Simulation summary

crystal  space group  system  functional  remark  result
AlRuMnTa  F-43m, no. 216  -  PBEsol  doubtful  density of states N(E) averaged over approximately E_F ± 0.4 eV 0.758 states/eV per atom; spin polarization near the Fermi level -59.83 %
RuSi2  Fm-3m, no. 225  -  AM05  -  density of states N(E) averaged over approximately E_F ± 0.4 eV 0.620 states/eV per atom
MoHfN2  P-6m2, no. 187  Hf-site Nb (Nb_Hf), site fraction 1/9  r2SCAN  -  density of states N(E) averaged over approximately E_F ± 0.4 eV 0.274 states/eV per atom
Y10Ge3Si3  P-62m  -  PBEsol  -  density of states N(E) averaged over approximately E_F ± 0.4 eV 0.667 states/eV per atom